compound & system & method & remark & Bader charge of the reacting C atom at the transition state [e] & Bader charge of the reacting H atom at the transition state [e] \\
\hline
clean Ru(0001) & reaction Ru(chd)(CO)3 → C9H7O3Ru* + H* (by C-H scission; Ru(chd)(CO)3 = tricarbonyl(1,3-cyclohexadiene)ruthenium) at a full inhibitor layer of 3-hexyne (bound by hexyne → C6H9* + ½ H2; 3.2 per nm²), surface cell area 1.57 nm² & r²SCAN+rVV10 & an unconfirmed saddle; the inhibitors move aside, over an unknown barrier & -0.09 & -0.14 \\